Computed values

According to PET-MAD-S 1.6 (machine-learned potential), the lanthanum yttrium bismuth antimonide La₄Y₄BiSb₃ (I4mm) has a bulk modulus of 52 GPa.
At the RPA@r²SCAN level, the zirconium telluride Zr₃Te₂ (I4/mmm) shows an energy of formation of -0.83 eV per atom.